Calculated properties

crystal; space group; case; functional; E_surf [J/m²]
rock-salt SnSe(1 1 0) slab; Fm3̄m, #225; 6.3 Å thick; LDA; 0.6